Simulation summary

Compound	Space group	System	Method	Remark	Result
Ag2CrO2	-	(10-10) film, about 10 Å thick, with Au for the outermost Ag	vdW-DF-cx	-	magnetization M 0.52 μB/atom
Pt5Se7Te3	Cm	neutral Se interstitial, 45-atom cell	r2SCAN+D3(BJ)	-	maximum displacement of a host atom from its unrelaxed position 0.859 Å
In2HfCl2Br4	C2/m	(001) surface, 17.9 Å film	OFR2	doubtful: it includes the strain energy of another functional's geometry	E_surf 0.05 J/m²
rhombohedral Ti2Ni2Zn3	R-3m	Mn at the Ni position (Mn_Ni), 1 in every 8 substituted	PET-OMat-S (machine-learned potential)	-	substitutional energy 1.11 eV
tetragonal Ca2Ni3ZnSi4	P-4m2	neutral missing Si atom (v_Si) (site 3 of 3), vs. pure elements, 30 atoms/cell	OFR2	doubtful: it includes the strain energy of another functional's geometry	formation enthalpy 2.00 eV
Ca2BiAs	P4/mmm	Sn substituting for Bi, 1 in 8	PET-OMat-S (machine-learned potential)	-	substitutional energy 0.23 eV
monoclinic Ga2Al6As5Sb3	Cm	neutral missing Sb atom (v_Sb) (site 2 of 3), supercell of 48 atoms	DFT-r2SCAN	-	average outward breathing displacement of the defect's nearest neighbours -0.344 Å; maximum displacement of a host atom from its unrelaxed position 0.586 Å
tetragonal BaScAu(100) surface	P4/nmm	14.5 Å thin film	DFT-HSE06	-	work function Φ 2.45 eV
tetragonal Ba2Ca2As2O	I4/mmm	neutral missing Ca atom (v_Ca), vs. pure elements, 35 atoms/cell	DFT-HSE06	doubtful: it includes the strain energy of another functional's geometry	formation enthalpy 4.80 eV
trigonal RbMnVCl6(11-20) surface	P312	6.3 Å thin film	DFT (LDA)	-	ionization potential (IP) 5.49 eV
tetragonal V4Rh4Co(001) surface	I4/mmm	7.3 Å thin film	DFT-r2SCAN	-	N(E) within ~0.2 eV of E_F 1.296 states/eV per atom
La4H8BrCl3	Pm	-	rev-vdW-DF2	-	average electron effective mass 3.03 m₀
rhombohedral CaAu3Al7	R-3c	neutral missing Ca atom (v_Ca), supercell of 44 atoms	SG4	-	N(E) within ~0.4 eV of E_F 0.352 states/eV per atom
FeAs	-	(001)-oriented film, about 9 Å thick, with bismuth in place of the outermost arsenic	HISS	-	theoretical VBM–CBM gap 0.00 eV
hexagonal Ba3SnN	P6_3/mmc	neutral missing Ba atom (v_Ba), vs. pure elements, 30 atoms/cell	optPBE-vdW	doubtful: it includes the strain energy of another functional's geometry	formation enthalpy 2.67 eV
orthorhombic K2P3	Fmmm	As at the P position (As_P) (8-fold site), doped with 16.7% arsenic	DFT-PBEsol	doubtful	theoretical largest spacing between adjacent energy levels near the Fermi level 0.653 eV
monoclinic As2OSe2	C2/m	-	SevenNet-0+D3(BJ) (machine-learned potential)	-	formation energy -0.40 eV atom⁻¹
tetragonal CoPdSi	P4/nmm	-	WC	-	theoretical VBM–CBM gap 0.00 eV
MoMnAs	F-43m	-	PET-OMat-S (machine-learned potential)	-	incompressibility 176 GPa
orthorhombic Co3Ni(100) surface	Pmmn	7.9 Å thin film	MACE-MPA-0 (machine-learned potential)	-	E_surf 2.14 J/m²
In4GaP4Sb	Imm2	(100) surface, 6.3 Å film	DFT-r2SCAN	-	average nearest-neighbor distance 2.524 Å; film thickness measured between the outermost atomic centers 5.199 Å; minimum atomic pair distance r_min 2.364 Å
tetragonal AgSn2	I4/mmm	neutral Sn antisite on the Ag site (Sn_Ag), in the silver-rich limit, using a cell of 27 atoms	DFT-r2SCAN	-	formation enthalpy 0.15 eV
La5AuSn2	Pbam	(100) surface, 12.1 Å film	DFT-PBEsol	-	work function Φ 2.54 eV
trigonal Pt2NiCu9(0001) surface	P-3m1	12.5 Å thin film	r2SCAN+rVV10	-	E_surf 1.86 J/m²
L12 Au3Cu	-	Fe at the Cu position (Fe_Cu), 1 in every 8 substituted	r2SCAN+rVV10	-	substitutional energy 0.67 eV
orthorhombic InBiTe	Pnma	Sb at the Te position (Sb_Te), doped with 6.25% antimony	r2SCAN+D4	-	theoretical largest spacing between adjacent energy levels near the Fermi level 0.713 eV; theoretical energy gap between occupied and unoccupied states 0.000 eV
hexagonal TiVC2(11-20) surface	P6_3/mmc	6.0 Å thin film	HSEsol	-	N(E) within ~0.2 eV of E_F 0.402 states/eV per atom
Si13C	Imm2	-	r2SCAN+rVV10	-	theoretical energy gap between occupied and unoccupied states 0.000 eV
hexagonal Sc2HfB6(10-10) surface	P6/mmm	14.1 Å thin film	DFT-PBEsol	-	N(E) within ~0.2 eV of E_F 0.291 states/eV per atom
orthorhombic RhCu2Al4	Cmmm	Fe at the Cu position (Fe_Cu), 1 in every 8 substituted	DFT-r2SCAN	doubtful	total spin moment per cell 1.289 Bohr magnetons; largest single-site spin moment (m_max) 1.623 Bohr magnetons
tetragonal Cs2KInBr4	I4/mmm	-	DFT-r2SCAN	-	incompressibility 14 GPa
Zr4Cd2O	P-1	-	DFT-HSE06	-	theoretical VBM–CBM gap 0.00 eV